DFT results

AlGa<sub>2</sub>InO<sub>6</sub> (space group R3) by MACE-MPA-0 (machine-learned potential) => bulk modulus K 184 GPa
AuCuLa<sub>2</sub>Se<sub>4</sub> (space group Pma2), under biaxial strain of -2.4% in the (001) plane by PBEsol => volume per atom 23 Å³ per atom
AgMn<sub>4</sub>O<sub>8</sub> (space group R-3m), uniaxially strained by +0.8% along [11-20] by MACE-MPA-0 (machine-learned potential) => elastic strain energy -4.028 meV per atom, applied uniaxial stress (σ > 0 for tension) -0.251 GPa
In<sub>2</sub>SeTe (space group P4/mmm), at 3 GPa by r²SCAN (remark: doubtful: the k-mesh, or the interpolation on it, may be too coarse) => density of states within about 0.2 eV of the Fermi energy 0.443 states/eV per atom, Fermi velocity averaged over the Fermi surface 7.257 10⁵ m/s
1T-tin diselenide, uniaxially strained by +1% along [11-20] by HSE06@PBE => calculated minimum vertical band gap 1.366 eV; vs measured: unstrained SnSe2 (CdI2 type, P-3m1): smallest direct gap 1.97 eV (single crystal, 77 K, allowed direct transitions, optical absorption edge)
MgO<sub>2</sub>Zn (space group P3m1), under biaxial strain of +0.75% in the (11-20) plane by PBE => volume per atom 12 Å³ per atom
AlGaO<sub>3</sub> (space group R32), under biaxial strain of +1.5% in the (0001) plane by PBEsol (remark: without LO-TO splitting) => top zone-centre optical mode 679 cm^-1
Cd<sub>4</sub>HgMg<sub>3</sub>Se<sub>8</sub> (space group Pm) by MACE-MPA-0 (machine-learned potential) => enthalpy of formation -0.8 eV per atom
PbNb2O6 (space group R3), +0.5% biaxial strain in the (0001) plane by HSE06@PBE => calculated minimum vertical band gap 4.577 eV
CHfMoN (space group P-6) by PBEsol => density of states within about 0.4 eV of the Fermi energy 0.314 states/eV per atom
Ba<sub>3</sub>O<sub>9</sub>Ti<sub>2</sub>Zr (space group Cmm2), under biaxial strain of +1.6% in the (100) plane by r²SCAN => calculated minimum vertical band gap 2.767 eV
TiPtS2Te2, sheet, on the lattice of ZrPtS2Te2 by r²SCAN (remark: doubtful) => EA 4.7 eV
AsBiO<sub>4</sub> (space group Cmcm) by PBE (remark: without LO-TO splitting) => top zone-centre optical mode 851 cm^-1
CrN<sub>2</sub>Nb (space group R-3m), at 20 GPa by PBE => calculated energy gap 0.0 eV
indium monosulfide (InS) (space group C2/m) by r²SCAN+rVV10 => enthalpy of formation -0.8 eV per atom; vs measured: InS (Pnnm): formation enthalpy -33 kcal/mol (298 K)
manganese dioxide (MnO<sub>2</sub>) (space group P4<sub>2</sub>nm), under biaxial strain of +1.5% in the (001) plane by PET-OMat-S (machine-learned potential) => elastic strain energy 4.452 meV per atom, average in-plane normal stress (+ tensile, − compressive) 4.748 GPa